compound, symmetry, functional, result
tetragonal CuPt3Co2, P4/mmm, DFT-r2SCAN, first-neighbor distance r(Co–Pt) 2.62 Å; first-neighbor distance r(Pt–Cu) 2.66 Å
hexagonal Rh6ZrSc, P63/mmc, DFT-r2SCAN, shortest Rh–Rh bond length 2.71 Å; first-neighbor distance r(Sc–Rh) 2.76 Å; first-neighbor distance r(Zr–Rh) 2.78 Å
tetragonal Ga3CuPt4La2, P-4m2, DFT-r2SCAN, first-neighbor distance r(Pt–Ga) 2.52 Å; first-neighbor distance r(Pt–Cu) 2.57 Å; first-neighbor distance r(La–Pt) 3.17 Å
trigonal UAcTlO6, P-31c, DFT-r2SCAN, first-neighbor distance r(U–O) 2.10 Å; first-neighbor distance r(Tl–O) 2.27 Å; first-neighbor distance r(Ac–O) 2.54 Å
monoclinic NaN2H6Br, C2/c, r²SCAN+rVV10, first-neighbor distance r(N–H) 1.01 Å; first-neighbor distance r(Na–N) 2.42 Å; first-neighbor distance r(H–Br) 2.66 Å
orthorhombic GeNb3Te6, Pnma, r²SCAN+rVV10, first-neighbor distance r(Ge–Nb) 2.75 Å; first-neighbor distance r(Nb–Te) 2.76 Å; first-neighbor distance r(Ge–Te) 2.77 Å
rhombohedral Al2Zn15La2, R-3m, DFT-r2SCAN, shortest Zn–Zn bond length 2.58 Å; shortest Al–Al bond length 2.61 Å; first-neighbor distance r(La–Al) 3.14 Å
monoclinic PdMg3La, P21/m, DFT-r2SCAN, first-neighbor distance r(Mg–Pd) 2.78 Å; first-neighbor distance r(La–Pd) 2.97 Å
RbFeVSe3, P21/m, DFT-r2SCAN, first-neighbor distance r(Fe–Se) 2.38 Å; first-neighbor distance r(V–Se) 2.57 Å; first-neighbor distance r(Rb–Se) 3.37 Å
monoclinic Sn2Ca3Li4N6, C2/m, DFT-r2SCAN, first-neighbor distance r(Li–N) 1.92 Å; first-neighbor distance r(Sn–N) 2.02 Å; first-neighbor distance r(Ca–N) 2.43 Å
Ca2TaWN5, Cmc21, DFT-r2SCAN, first-neighbor distance r(W–N) 1.80 Å; first-neighbor distance r(Ta–N) 1.88 Å; first-neighbor distance r(Ca–N) 2.39 Å
cubic ordered Mg0.5Zn0.5Ni2, F-43m, DFT-r2SCAN, shortest Ni–Ni bond length 2.34 Å; first-neighbor distance r(Mg–Ni) 2.75 Å; first-neighbor distance r(Ni–Zn) 2.75 Å